Task: estimate the HSE06 hybrid DFT result for tetragonal Ag2Pt9Cr in No. 123 (FM ordering).
Answer: magnetic moment per atom 0.27 μB/atom

Task: estimate the DFT (PBEsol) result for tetragonal Fe4Co4Mn in No. 139 (remark: doubtful).
Answer: magnetic moment per atom 0.61 μB/atom

Task: estimate the DFT (PBEsol) result for rhombohedral Ag3Co4 in No. 166.
Answer: magnetic moment per atom 0.96 μB/atom

Task: estimate the optB88-vdW result for Ag4Co in Ibam (+1.5% uniaxial strain along [100]).
Answer: magnetic moment per atom 0.31 μB/atom